{"compound": "SrMgS2O8", "space_group": "R-3", "system": "+1.5% biaxial strain in the (0001) plane", "method": "MACE-MPA-0 (machine-learned potential)", "energy relative to the unstrained cell [meV/atom]": 2.261, "mean in-plane stress, positive in tension [GPa]": 1.907}
{"compound": "Pd2ZrIn", "space_group": "No. 123", "expt.": "Pd2ZrIn (Heusler, Fm-3m): band gap = 0 eV (a metal, no gap)", "method": "r²SCAN", "calculated band gap [eV]": 0.00}
{"compound": "Hg3PbS2Te2", "space_group": "No. 160", "method": "r²SCAN", "volume [Å³/atom]": 32.8}
{"compound": "ordered Mg0.25Zn0.75S", "space_group": "No. 215", "method": "r²SCAN", "density [g/cm³]": 3.561, "mean distance to the nearest neighbour [Å]": 2.354, "lattice constant a [Å]": 5.458, "mean distance from the Mg site to its 4 nearest neighbours [Å]": 2.422}